DFT results

Ga4In2PSb5 [P3m1, #156] (+1.2% biaxial strain parallel to (11-20)) was studied in MACE-MPA-0 (machine-learned potential) (remark: without LO-TO splitting), where its highest Γ-point phonon frequency equals 321 cm^-1.
Within optPBE-vdW, NbFeNiSi2 [I-4m2, #119] (remark: without LO-TO splitting) is found to have a highest Γ-point phonon frequency of 528 cm^-1.
MgYAuGa [F-43m] (+2% uniaxial strain along [110]) was studied in HSE06 (remark: without LO-TO splitting), where its highest Γ-point phonon frequency equals 215 cm^-1.
AlP [P42/mnm] (on the lattice of AlAs) was studied in LDA (remark: without LO-TO splitting), where its highest Γ-point phonon frequency equals 400 cm^-1.